Compound, Symmetry, Case, Theory, Remark, Result
ordered In0.5Al0.5N, "R-3m, rhombohedral", -, DFT (PBE), -, bulk modulus K 198 GPa
InGa3As4, P-43m, "Mg substituting for In, 1 in 4", DFT (PBEsol), doubtful, energy of substitution 0.03 eV
antifluorite Rb2S(111) slab, "Fm-3m, cubic", film thickness 9.0 Å, PBE+D4, -, ionization energy 2.86 eV
MnCoS2, "R-3m, rhombohedral", -, DFT (PBEsol), -, total magnetic moment per atom 1.40 μB/atom
Ta2TiVO8, "Cm, monoclinic", -, HSE06 hybrid DFT, -, calculated electronic band gap 0.00 eV
cubic perovskite CsCdF3, Pm-3m, "neutral Cd vacancy, 40-atom cell, from the pure elements", DFT (PBE), doubtful, defect formation energy 6.48 eV
ZrSnS4, "C2/m, monoclinic", "isolated sheet, 1-layer-thick film", DFT-LDA, -, CBM depth below vacuum 6.60 eV
ordered InSe0.5S0.5, "R3m, rhombohedral", "neutral interstitial selenium, cell size N_atoms = 28", PBE0@PBE, -, calculated largest eigenvalue gap in the neighborhood of the Fermi level 2.086 eV; calculated E_gap (HOMO-LUMO) 2.086 eV
CoNi3Si4, Pm, under +2% of biaxial strain in the (100) plane (on the ordered crystal's own axes), DFT-LDA, -, density of states within about 0.4 eV of the Fermi energy 0.308 states/eV per atom
3C-SiC, "F-43m, cubic", -, PET-MAD-S 1.6 (machine-learned potential), -, frequency of the highest optical mode at Γ in the computed cell 807.8 1/cm
Nb6InPb, Pm-3, -, DFT (PBEsol), -, density of states within about 0.4 eV of the Fermi energy 1.256 states/eV per atom; frequency of the highest optical mode at Γ in the computed cell 198.9 1/cm; enthalpy of mixing ΔH_mix from the Pm-3n end members Nb3Pb and Nb3In 2.271 meV atom⁻¹
rhombohedral Bi2Se3, -, "isolated sheet, 1-layer-thick film", HSE06@PBE, -, CBM depth below vacuum 4.84 eV
In4TeSeS2, "Cm, monoclinic", "isolated sheet, number of layers: 2", r²SCAN+D4, doubtful, ionization energy 5.66 eV
ordered Mg0.5Zn0.5O(11-20) slab, "P3m1, trigonal", film thickness 8.2 Å, PBE+D3, -, ionization energy 5.46 eV
Sn3Ge5S4Se4, "Pm, monoclinic", "isolated sheet, 1-layer-thick film", r²SCAN+rVV10, -, cleavage energy 0.51 J m⁻²
Li4AlTaO6(010) slab, "Amm2, orthorhombic", film thickness 10.3 Å, SevenNet-0 (machine-learned potential), -, γ_surf 0.47 J m⁻²
ScSbSe2Te, "R3m, rhombohedral", "isolated sheet, number of layers: 2", r²SCAN+rVV10, doubtful, ionization energy 6.26 eV
In2GaAsP2(010) slab, "Cc, monoclinic", film thickness 6.2 Å, DFT-LDA, doubtful: it includes the strain energy of another functional's geometry, γ_surf 0.83 J m⁻²
Ir3Te4Se4, "P-1, triclinic", "neutral antisite tellurium on the iridium sublattice (site 1 of 3), cell size N_atoms = 33", DFT (PBEsol), -, average outward displacement of the defect's nearest neighbors 0.315 angstrom; largest displacement of a host atom 0.481 angstrom
RbBr, "P4/mmm, tetragonal", "substitutional selenium impurity at the bromine site, 12.5% Se doping, +1% biaxial strain in the (001) plane", DFT-LDA, -, "unit cell dimension a 4.007 angstrom; c-axis lattice parameter 3.948 angstrom; ⟨dNN⟩ (dopant site, 8-fold coordination) 3.470 angstrom; relative change in volume per atom -0.172 %"
Pt2Si3, "P63/mmc, hexagonal", "substitutional palladium impurity at the platinum site, on 1 of 12 sublattice sites", PW91, doubtful: it includes the strain energy of another functional's geometry, energy of substitution 0.56 eV
ordered Ge0.125Si0.875, "Amm2, orthorhombic", "substitutional arsenic impurity at the germanium site, on 1 of 4 sublattice sites", MACE-MPA-0 (machine-learned potential), -, energy of substitution 0.15 eV
4H-Ge, P63/mmc, "neutral Ge vacancy (site 1 of 2), 32-atom cell, from the pure elements", GFN1-xTB (tight binding), -, defect formation energy 0.79 eV
Cd2HgSTe2(010) slab, "Imm2, orthorhombic", film thickness 4.5 Å, HSE06@PBE, -, CBM depth below vacuum 3.89 eV